With HSE06, we obtain for Hf2CN4 (P-3m1, trigonal) ([0001] axis strained uniaxially by +2%) a mean transverse strain ε_trans of -0.540 %.